Computed values

Mg4HfZr3Cu3AgIn4 in R3m
functional: BEEF-vdW
remark: doubtful
DOS within ~0.4 eV of E_F: 0.544 states/eV per atom